Computed values

formula, space group, system, functional, remark, average electron effective mass [m₀]
ZrSi₅N₈, I-4, -, DFT (LDA), -, 1.06
hexagonal Y₂O₂S, P-3m1, "biaxial ε∥ = +1%, (11-20) plane", DFT (LDA), -, 0.67
WMo₃Te₈, Imm2, -, rev-vdW-DF2, doubtful, 0.48
HfZrTi2O8, P2, "+1.5% uniaxial strain along [010], other dimensions held", DFT-PBEsol, -, 1.91
SiCO₄, P2, -, DFT-PBE, -, 0.58
Ga₃As₃H₂, -, ultrathin sheet, DFT-PBEsol, -, 0.09
Pb₂Cs₂Cl₃Br₃, P-4m2, -, DFT-PBEsol, -, 0.22
GeTi₃O₈, P312, uniaxially strained by -3% along [0001], DFT (r2SCAN), -, 1.64
In3GaSe3S, -, sheet, DFT-PBE, -, 0.19
monoclinic HfO2, P21/c, +0.5% biaxial strain in the (010) plane, DFT-PBEsol, -, 1.39
CsSbF₆, R-3, -, DFT (r2SCAN), -, 0.80
TiZrPb₂O₆, R3m, "biaxial ε∥ = +1.6%, (0001) plane", DFT (LDA), doubtful, 1.37
PbCs₂S₃, Cmcm, -, RPBE, -, 0.90
Na6Cl5I, Cmmm, -, DFT-PBEsol, -, 0.36
kappa-Al₂O₃, -, "biaxial ε∥ = -1%, (001) plane", r2SCAN+D3(BJ)-ATM, -, 0.40
MnO, R-3m, -1.5% biaxial (0001) strain at constant perpendicular cell length, DFT (r2SCAN), -, 0.34
perovskite MgGeO₃, Pnma, -, DFT (LDA), -, 0.39
GeSi₅N₈, Pm, "biaxial ε∥ = +2.4%, (010) plane", GFN1-xTB (tight binding), -, 0.89
Ba3HfZr2O9, Cmm2, on the lattice of Ba3HfTi2O9, DFT-PBEsol, -, 0.45
AlTaO4, C2/m, -, DFT-PBE, -, 1.19
Sn₄Pt₃PdTi₄, P-43m, +2.25% shear deformation between [110] and [001], SCAN, -, 1.45
Sn₃GeSSe₇, -, ultrathin sheet, PBE+D3(BJ), doubtful, 0.34
RbCsGe₂Cl₆, Pm, uniaxially strained by -1.6% along [100], DFT-PBEsol, -, 1.07
In2AlPAs2, Cm, at 8 GPa, MS2, -, 0.11
Cs5RbI6, P2/m, -, DFT-PBE, -, 0.30
KGe₂Br₅, I4/mcm, -, SCAN, doubtful, 0.37
CdSr3F8, C2/m, -, DFT-PBEsol, -, 0.64
TiWO5, Pm, at 2.5 GPa, DFT-PBE, doubtful, 0.77
Sn₂ZrSr₃O₉, Cmmm, "biaxial ε∥ = -1%, (010) plane", SCAN, -, 0.33
Sn₃TiS₃Se₅, P3m1, "biaxial ε∥ = +1%, (0001) plane", PBE+D3(BJ), doubtful: the gap is so narrow that the bands may be inverted, 0.75
YbMg₂SbBi, P3m1, uniaxially strained by -2.25% along [0001], SCAN, -, 0.25
SnSi7Ge8, Cm, -1.2% biaxial strain in the (100) plane, DFT-PBE, doubtful, 0.29